DFT results

Compound; System; Theory; Remark; E_th (thermochemical, 0 K) [eV]
the gas-phase ion-pair formation e⁻ + AlMe2(Me-amd) → AlMe(Me-amd)⁺ + CH3⁻ + e⁻; Me-amd: N,N'-dimethylacetamidinato; B2GP-PLYP-D3(BJ)//ωB97X-D3(BJ); not checked against measurements; 8.49
gas-phase electron-impact dissociative ionization e + SeO(OH) → Se(OH)⁺ + O + 2e; -; CCSD(T)//ωB97X-D3(BJ); not checked against measurements; 13.25
polar dissociation of an isolated ZrF4(CO) molecule to ZrF4⁻ and CO⁺ by electron impact; -; B2GP-PLYP-D3(BJ)//ωB97X-D3(BJ); not checked against measurements; 13.79
gas-phase ion-pair formation e⁻ + Rh(EtCp)(CO)2 → Rh(EtCp)(CO)⁻ + CO⁺ + e⁻; -; r2SCAN-D4//ωB97X-D3(BJ); not checked against measurements; 14.82
gas-phase dissociative electron attachment e⁻ + ZnCl2(SMe2) → ZnCl2⁻ + Me2S; -; ωB97M-V//ωB97X-D3(BJ); not checked against measurements; -0.34
the gas-phase dissociative ionization e⁻ + GeMe2(vinyl) → GeMe2⁺ + C2H3 + 2 e⁻; -; CCSD(T)//ωB97X-D3(BJ); not checked against measurements; 10.43
F⁻ production by DEA to gas-phase SbO2F with SbO2 as the neutral fragment; -; r2SCAN-D4//ωB97X-D3(BJ); not checked against measurements; 0.38
the gas-phase dissociative ionization e⁻ + TaCl4(SMe) → TaCl4 + SMe⁺ + 2 e⁻; -; r2SCAN-D4//ωB97X-D3(BJ); not checked against measurements; 11.88